DFT results

- Ga5N2P2Sb in R3m: HSEsol calculated band gap 0.00 eV
- Co2Al2Si in P-3m1, uniaxially strained by +2% along [0001]: HISS calculated band gap 0.00 eV
- Mg2Zn2Se3Te in Cm: r2SCAN meta-GGA calculated band gap 2.01 eV
- ZrGeO4 in Cmmm: DD-PBE0 calculated band gap 3.34 eV
- Pb4Ge2S3Se3 in C2/m: HSE06 hybrid DFT calculated band gap 0.67 eV
- Li2La4Pd3Pt3 in I4/mmm: HSE06 hybrid DFT calculated band gap 0.00 eV
- HgZn4SeTe4 in Cm, +0.75% (001) biaxial strain: DSH calculated band gap 1.61 eV
- chalcopyrite CdGeP2, -3% (110) biaxial strain: WC calculated band gap 0.89 eV; vs experiment: unstrained CdGeP2 (I-42d): band gap = 1.8 eV